Computed values

When Ag<sub>2</sub>ScY in Fm-3m, No. 225 is calculated with SCAN, the volume is 21.5 Å3/atom.
We ran DFT-PBEsol on silver lanthanum molybdate (LaAgMo<sub>2</sub>O<sub>8</sub>) in I-4, No. 82 and found that its elastic stiffness coefficient c<sub>33</sub> is 111.4 GPa, its elastic stiffness coefficient c<sub>44</sub> is 18.14 GPa, its VRH Poisson's ratio is 0.363, its polycrystalline P-wave velocity is 4.434 km/s, its transverse elastic wave velocity in the polycrystal is 2.058 km/s and its elastic Debye temperature θ<sub>D</sub> is 289.1 K.
When Cd<sub>2</sub>Au<sub>2</sub>Ba<sub>3</sub>As<sub>4</sub> in P-3m1, No. 164 is calculated with DFT-r2SCAN, the formation energy per atom is -0.96 eV/atom.
When CrCaOS in Cmc2<sub>1</sub>, No. 36 is calculated with DFT-PBEsol, the density of electronic states g(E) within roughly 0.4 eV on either side of the Fermi level is 0.561 states/eV per atom, the Voigt–Reuss–Hill shear modulus is 27.91 GPa, the isotropic Young's modulus in the Voigt–Reuss–Hill (VRH) scheme is 74.63 GPa, the maximum spin magnetic moment on a single atom is 2.427 μ_B, the VRH Poisson's ratio is 0.337 and the polycrystalline P-wave velocity is 5.646 km/s.
When AlPO<sub>2</sub>S<sub>2</sub> in P1, No. 1 is calculated with SevenNet-0 (machine-learned potential), the Voigt–Reuss–Hill shear modulus is 16.59 GPa, the isotropic Young's modulus in the Voigt–Reuss–Hill (VRH) scheme is 39.90 GPa, the VRH Poisson's ratio is 0.203, the polycrystalline P-wave velocity is 4.548 km/s, the transverse elastic wave velocity in the polycrystal is 2.777 km/s and the elastic Debye temperature θ<sub>D</sub> is 337.3 K.
We ran HLE17 on ZrCaGeO<sub>5</sub> in C2/c, No. 15 and found that its m<sub>e</sub>* is 0.72 m_0.
We ran DFT-PBEsol on Si<sub>4</sub>Ge<sub>3</sub>Sn in R3m, No. 160 and found that its volume is 22.6 Å3/atom.
When CdMgO<sub>2</sub> in R3m, No. 160 is calculated with DFT-PBEsol, the Voigt–Reuss–Hill shear modulus is 28.24 GPa, the isotropic Young's modulus in the Voigt–Reuss–Hill (VRH) scheme is 77.91 GPa, the total energy with respect to the R-3m structure is 83.36 meV atom⁻¹, the VRH Poisson's ratio is 0.379 and the polycrystalline P-wave velocity is 5.372 km/s.
We ran DFT-r2SCAN on Sn<sub>6</sub>Si<sub>3</sub>Ge in R3m, No. 160 and found that its volume is 29.1 Å3/atom.
When Hg<sub>3</sub>Cd<sub>3</sub>SeTe<sub>5</sub> in Pmm2, No. 25 is calculated with r2SCAN+D4, the volume is 33.8 Å3/atom.
We ran HISS on LaAg<sub>2</sub>Ca in Fm-3m, No. 225 (on the lattice of CaMg2La) and found that its density of electronic states g(E) within roughly 0.2 eV on either side of the Fermi level is 0.841 states/eV per atom and its average v<sub>F</sub> is 4.931 10⁵ m/s.
When Ir<sub>5</sub>Ta<sub>3</sub> in Amm2, No. 38 (at 3 GPa) is calculated with DFT-PBEsol, the density of electronic states g(E) within roughly 0.2 eV on either side of the Fermi level is 0.552 states/eV per atom.